With ωB97X-D3(BJ), we obtain for the abstraction saddle point of the gas-phase reaction RhCl(CO)2 + GeH3 → Rh(CO)2 + GeH3Cl (doublet-state reaction) a length of the breaking Rh–Cl bond of 2.37 angstrom, a Mayer bond index of the breaking Rh···Cl bond of 0.50, a forming Ge–Cl bond length of 2.40 angstrom and a Ge–Cl Mayer bond order (forming bond) of 0.59.